We ran PBEsol on HSE06 geometries on a molybdenum interstitial defect in monoclinic hafnium oxide (charge -3, spin 1/2, about C1 symmetry, nucleus: Mo with 4 O at 2.10 to 2.23 Å and 6 Hf at 2.55 to 2.75 Å, part of the defect and with the most spin) (remark: this charge is never the stable one) and found that its Voronoi spin population of the atom is 0.464 electrons.

When a substitutional aluminum atom complexed with a substitutional boron atom in c-silicon (charge -1, spin 1/2, about C3v symmetry, nucleus: Si with 4 Si at 2.36 to 2.37 Å, 6.11 Å from the atom with the most spin, mean of 3 alike) is calculated with PBEsol on HSE06 geometries (remark: probably depends on the cell's size), the Voronoi spin population of the atom is 0.015 electrons.

When an iron substitutional on silicon in 4H-silicon carbide [P6₃mc, No. 186] (4H polytype, charge +2, spin 1, on the hexagonal site of Si, about C3v symmetry, nucleus: Si with 4 C at 1.87 to 1.92 Å, 3.11 Å from the atom with the most spin, mean of 9 alike) is calculated with DD-PBE0 on HSE06 geometries (remark: may be spin-contaminated), the Voronoi spin population of the atom is 0.012 electrons.